pre-reactive complex for the protonolysis reaction TaF5 + CH3OH → Ta(CH3O)F4 + HF in the gas phase, 2S+1 = 1; ωB97X-D3(BJ); entropy at 298 K and 1 bar relative to the separated reactants: -146.0 J/(mol K); total Hirshfeld charge on the first reactant's atoms: -0.28 e
the product complex of the gas-phase ligand exchange Rh(hfac)(CO)2 + Al(CH3)3 → Rh(CH3)(CO)2 + Al(hfac)(CH3)2, singlet; hfac: hexafluoroacetylacetonate; ωB97X-D3(BJ); entropy at 298 K and 1 bar relative to the separated reactants: -193.6 J/(mol K); Rh-Al distance (additional bond between the two reactants): 2.36 Å; Rh-Al Mayer bond order (additional bond between the two reactants): 0.55; Rh-C distance (additional bond between the two reactants): 2.14 Å; Rh-C Mayer bond order (additional bond between the two reactants): 0.77; total Hirshfeld charge on the first reactant's atoms: 0.03 e
the product complex of the gas-phase protolysis Ru(EtCp)(dmpd) + N2H4 → Ru(NH2NH)(dmpd) + EtCpH, singlet; EtCpH: 1-ethylcyclopentadiene, dmpd: 2,4-dimethylpentadienyl; ωB97X-D3(BJ); entropy at 298 K and 1 bar relative to the separated reactants: -187.5 J/(mol K); total Hirshfeld charge on the first reactant's atoms: -0.01 e
reactant complex of the gas-phase protolysis Ru(dmpd)2 + HCOOH → Ru(HCOO)(dmpd) + Hdmpd, singlet; Hdmpd: 2,4-dimethyl-1,3-pentadiene, dmpd: 2,4-dimethylpentadienyl; ωB97X-D3(BJ); entropy at 298 K and 1 bar relative to the separated reactants: -148.9 J/(mol K); total Hirshfeld charge on the first reactant's atoms: 0.06 e
post-reaction complex in the gas-phase reaction of Hf(CH3CH2NCH3)4 with SiH3OH to give Hf(CH3CH2NCH3)3(OSiH3) and CH3CH2NHCH3, singlet; second reactant: a molecular model of a lone silanol, in its smallest model; surface modeled: silica; ωB97X-D3(BJ); entropy at 298 K and 1 bar relative to the separated reactants: -185.7 J/(mol K); total Hirshfeld charge on the first reactant's atoms: 0.22 e
pre-reaction complex for the gas-phase abstraction reaction In(CH3)3 + Cl → In(CH2)(CH3)2 + HCl, spin multiplicity 2; ωB97X-D3(BJ); entropy at 298 K and 1 bar relative to the separated reactants: -93.6 J/(mol K); In-Cl distance (additional bond between the two reactants): 2.37 Å; In-Cl Mayer bond order (additional bond between the two reactants): 0.90; total Hirshfeld charge on the first reactant's atoms: 0.35 e; net spin population on the first reactant's atoms: 0.98
the reactant complex of the gas-phase reaction MoH2Cp2 + SiH3OSiOSiH3 → MoH(SiH(OSiH3)2)Cp2, singlet; second reactant: a molecular model of a twofold Si, which is a silylene; surface modeled: silica; ωB97X-D3(BJ); entropy at 298 K and 1 bar relative to the separated reactants: -185.4 J/(mol K); total Hirshfeld charge on the first reactant's atoms: 0.25 e
post-reactive complex for Zn(CH3)2 + AlCl3 → Zn(CH3)Cl + Al(CH3)Cl2 (ligand exchange, gas phase), 2S+1 = 1; ωB97X-D3(BJ); entropy at 298 K and 1 bar relative to the separated reactants: -138.5 J/(mol K); Zn-Cl distance (additional bond between the two reactants): 2.33 Å; Zn-Cl Mayer bond order (additional bond between the two reactants): 0.54; total Hirshfeld charge on the first reactant's atoms: 0.12 e
pre-reaction complex of the gas-phase ligand exchange TaF5 + SiH2Cl2 → TaHF4 + SiHCl2F, 2S+1 = 1; ωB97X-D3(BJ); entropy at 298 K and 1 bar relative to the separated reactants: -147.8 J/(mol K); Ta-Cl distance (additional bond between the two reactants): 2.73 Å; Ta-Cl Mayer bond order (additional bond between the two reactants): 0.31; total Hirshfeld charge on the first reactant's atoms: -0.19 e
reactant complex of the gas-phase protolysis MoO2Cl2 + HN(CH3)2 → MoO2(N(CH3)2)Cl + HCl, 2S+1 = 1; ωB97X-D3(BJ); entropy at 298 K and 1 bar relative to the separated reactants: -174.6 J/(mol K); total Hirshfeld charge on the first reactant's atoms: -0.27 e
the reactant complex of the gas-phase abstraction Ru(C2H5)Cp(CO)2 + NH2 → Ru(CH3CH)Cp(CO)2 + NH3, doublet; ωB97X-D3(BJ); entropy at 298 K and 1 bar relative to the separated reactants: -112.0 J/(mol K); total Hirshfeld charge on the first reactant's atoms: -0.01 e; net spin population on the first reactant's atoms: 0.03
post-reactive complex for ReCl5 + Si2H6 → ReHCl4 + SiH3SiH2Cl (ligand exchange, gas phase), in the S = 1 spin state; ωB97X-D3(BJ); entropy at 298 K and 1 bar relative to the separated reactants: -145.9 J/(mol K); Re-Si distance (additional bond between the two reactants): 3.07 Å; Re-Si Mayer bond order (additional bond between the two reactants): 0.19; Re-H distance (additional bond between the two reactants): 1.80 Å; Re-H Mayer bond order (additional bond between the two reactants): 0.39; Cl-Si distance (additional bond between the two reactants): 2.82 Å
product complex for the gas-phase abstraction reaction RuOF4 + SiH3 → RuOF3 + SiH3F, spin multiplicity 2; ωB97X-D3(BJ); entropy at 298 K and 1 bar relative to the separated reactants: -115.4 J/(mol K); total Hirshfeld charge on the first reactant's atoms: -0.27 e; net spin population on the first reactant's atoms: 1.00
the reactant complex of the gas-phase protolysis Ir(EtCp)(cod) + HI → Ir(cod)I + EtCpH, singlet; EtCpH: 1-ethylcyclopentadiene, cod: 1,5-cyclooctadiene; ωB97X-D3(BJ); entropy at 298 K and 1 bar relative to the separated reactants: -146.4 J/(mol K); total Hirshfeld charge on the first reactant's atoms: 0.04 e
product complex of the gas-phase protolysis NiCp2 + CH3OH → Ni(CH3O)Cp + CpH, in the S = 1 spin state; ωB97X-D3(BJ); entropy at 298 K and 1 bar relative to the separated reactants: -121.8 J/(mol K); total Hirshfeld charge on the first reactant's atoms: 0.24 e; net spin population on the first reactant's atoms: 1.80
intermediate in the gas-phase formation of AlHCl2 and AlH2Cl from AlCl3 and AlH3 via ligand exchange, in the singlet state, with the new bonds and those yet to be cleaved; ωB97X-D3(BJ); entropy at 298 K and 1 bar relative to the separated reactants: -139.6 J/(mol K); Al-Al distance (additional bond between the two reactants): 2.78 Å; Al-Al Mayer bond order (additional bond between the two reactants): 0.22; total Hirshfeld charge on the first reactant's atoms: -0.02 e
pre-reactive complex for the protonolysis reaction RhCl(PF3)2 + HCOOH → Rh(HCOO)(PF3)2 + HCl in the gas phase, 2S+1 = 1; ωB97X-D3(BJ); entropy at 298 K and 1 bar relative to the separated reactants: -180.0 J/(mol K); total Hirshfeld charge on the first reactant's atoms: -0.08 e
an intermediate of the gas-phase ligand exchange ZrF4 + AlI3 → ZrF3I + AlFI2, singlet, with both the old and the new bonds, off the path; ωB97X-D3(BJ); entropy at 298 K and 1 bar relative to the separated reactants: -166.0 J/(mol K); Zr-I distance (additional bond between the two reactants): 3.05 Å; Zr-I Mayer bond order (additional bond between the two reactants): 0.44; total Hirshfeld charge on the first reactant's atoms: -0.23 e
the reactant complex of the gas-phase oxidative addition PtCl2(CO)2 + CH3CH2I → Pt(C2H5)Cl2I(CO)2, singlet; ωB97X-D3(BJ); entropy at 298 K and 1 bar relative to the separated reactants: -151.0 J/(mol K); total Hirshfeld charge on the first reactant's atoms: 0.00 e
reactant complex of the gas-phase reaction HfCpCl3 + C6H5OH → Hf(OC6H5)CpCl2 + HCl, singlet; second reactant: a molecular model of a phenolic hydroxyl; surface modeled: an oxidised carbon mask, or a resist; ωB97X-D3(BJ); entropy at 298 K and 1 bar relative to the separated reactants: -190.0 J/(mol K); total Hirshfeld charge on the first reactant's atoms: -0.16 e
post-reactive complex for TiBr4 + Al(C2H5)3 → Ti(C2H5)Br3 + Al(C2H5)2Br (ligand exchange, gas phase), 2S+1 = 1; ωB97X-D3(BJ); entropy at 298 K and 1 bar relative to the separated reactants: -163.8 J/(mol K); Br-Al distance (additional bond between the two reactants): 2.43 Å; Br-Al Mayer bond order (additional bond between the two reactants): 0.61; total Hirshfeld charge on the first reactant's atoms: -0.04 e
the product complex of the gas-phase reaction Hf(CH3O)3Cp + Si(OH)(CH3)(OSiH3)2 → Hf(OSi(CH3)(OSiH3)2)(CH3O)2Cp + CH3OH, singlet; second reactant: a molecular model of a silanol beside a methyl; surface modeled: a low-k organosilicate; ωB97X-D3(BJ); entropy at 298 K and 1 bar relative to the separated reactants: -259.7 J/(mol K); total Hirshfeld charge on the first reactant's atoms: 0.20 e
the reactant complex of the gas-phase oxidative addition CoCp(CO) + CH3OH → CoH(CH3O)Cp(CO), triplet; ωB97X-D3(BJ); entropy at 298 K and 1 bar relative to the separated reactants: -139.0 J/(mol K); total Hirshfeld charge on the first reactant's atoms: -0.17 e; net spin population on the first reactant's atoms: 1.95
pre-reactive complex for the protonolysis reaction TaI5 + N2H4 → Ta(NH2NH)I4 + HI in the gas phase, 2S+1 = 1; ωB97X-D3(BJ); entropy at 298 K and 1 bar relative to the separated reactants: -182.5 J/(mol K); total Hirshfeld charge on the first reactant's atoms: -0.45 e